Computed values

Mn-Sn compound MnSn (Pnma, No. 62) / r2SCAN / magnetic moment per atom: 0.0 μB/atom
Ni₃B (trinickel boride) (Pnma, No. 62), (010) surface, spin-restricted / r2SCAN / surface energy per unit area: 2.7 J/m2
TaB (Cmcm), (001) surface / r2SCAN / surface energy per unit area: 3.6 J/m2
W-Pd compound W₃Pd (P4/nmm, No. 129), (001) surface / r2SCAN (remark: on (001), O next to Pd, H to Pd and W) / dissociative chemisorption energy of H₂O with fragments on neighbouring sites at the r²SCAN level: -0.38 eV
Hf₆BiN₂ (hafnium bismuth nitride) (P3̄1m, No. 162) / r2SCAN / E_form: -0.8 eV per atom
Sc₁₅Hf₇Al₁₃C₂₈ (scandium hafnium aluminum carbide) (R3, No. 146) / r2SCAN / mean atomic volume: 12 Å^3/atom
ZrPtSi (F-43m) / r2SCAN / E_form: -1.1 eV per atom
PbPoO₃ (P2₁/c, No. 14) / HSE06 / computed smallest valence-to-conduction band separation at the same k-point: 3.26 eV
Co₄SiSb₂ (P6₃/mmc, No. 194) / r2SCAN / modulus of elasticity in shear: 70 GPa / Young's modulus (Y): 180 GPa
Ni3Sn-type LaAl3 (P63/mmc) / r2SCAN, from the elastic constants / longitudinal elastic wave velocity of the polycrystalline aggregate: 5.45 km s⁻¹ / S-wave velocity V_S of the polycrystalline aggregate: 3.20 km s⁻¹ / Debye temperature θ_D calculated from elastic constants: 367 K
marcasite-type osmium ditelluride / r2SCAN+rVV10 / E_form: -0.2 eV per atom
Nb-Co-Os-Sn compound Nb₂CoOsSn₂ (I4̄2d, No. 122) / PBEsol / incompressibility: 175 GPa
LiGaSe₂ (LGSe) (Pmc2₁, No. 26) / r2SCAN+rVV10 / incompressibility: 42 GPa
double perovskite NbAlCa₂O₆, neutral v_O center, in the oxygen-rich limit / r2SCAN / defect formation enthalpy ΔH_f: 6.9 eV
Ti₂BO (Cmcm, No. 63), compare: mixture / PBEsol / V_0 (PBEsol): 9.80 Å^3/atom / formation energy calculated with the PBEsol functional: -1.782 eV per atom / highest PBEsol on-site magnetic moment: 0.00 Bohr magnetons
Y-Pt-Al compound YPtAl₂ (Cmcm, No. 63) / r2SCAN / calculated density: 7.38 g/cc / energy relative to the most stable decomposition products: -29 meV/atom / cohesive energy E_c: 5.33 eV per atom / density of states at the Fermi level: 0.33 per eV per atom
RhInCs₂Te₂Se₂ (P2/m, No. 10) / r2SCAN+rVV10 / mean atomic volume: 32 Å^3/atom
MnIrSi₂ (manganese iridium silicide) (Fm3̄m, No. 225) / r2SCAN / incompressibility: 271 GPa
AgGeSiP₃ (Cm, No. 8) / r2SCAN / E_form: -0.1 eV per atom
Ca₂PdC₆ (calcium palladium carbide) (P6̄m2, No. 187) / r2SCAN / modulus of elasticity in shear: 64 GPa / Young's modulus (Y): 159 GPa
GeC₁₁F₂₄ (P1, No. 1) / HSE06 / computed band gap: 2.8 eV
Mg₁₁Fe₄O₁₅ (magnesium iron oxide) (Immm, No. 71) / HSE06 / computed band gap: 3.4 eV
NH₄Mo₅S₁₀·2NH₃(010) slab (Pm, No. 6) / r2SCAN+rVV10 / surface energy per unit area: 0.3 J/m2
Th₂Zn₆Lu₂O₆S₇(001) slab (P4̄m2, No. 115) / r2SCAN (remark: may be polar) / surface energy per unit area: 2.4 J/m2
Ga₂SiO₅(110) slab (Pnnm, No. 58), against: GaAs / r2SCAN+rVV10 / depth of the valence band maximum below the vacuum level in semilocal DFT: 9.24 eV / semilocal electron affinity χ = E_vac − E_C: 5.33 eV
Fe2Co (P-3m1), (10-11) surface / r2SCAN / surface energy per unit area: 2.9 J/m2
TiAlLaSrO₆ (P4bm, No. 100) / r2SCAN / mean atomic volume: 11 Å^3/atom
Ni₈Al₂O₁₁ (nickel aluminum oxide) (P3̄m1, No. 164) / r2SCAN+U / site magnetic moment (max.): 1.68 Bohr magnetons / saturation magnetic polarisation J_s: 0.00 T / energy by which FM order is favored over the best competing order: -95.1 meV per magnetic atom
Ni₄Ga₃Ge₄ (nickel gallium germanide) (R3m, No. 160) / r2SCAN / E_form: -0.3 eV per atom
SrCu₉Si₄ (strontium copper silicide) (I4/mcm, No. 140), (114) surface / r2SCAN / surface energy per unit area: 1.4 J/m2
Cu₃HfTa₃O₁₂ (copper hafnium tantalum oxide) (P2/c, No. 13), (100) surface / r2SCAN / surface energy per unit area: 1.2 J/m2
Ba-Nd-Ag compound Ba₂NdAg₂ (P4/mbm, No. 127) / PBEsol (remark: 4f moments left out) / magnetic moment per atom: 0.0 μB/atom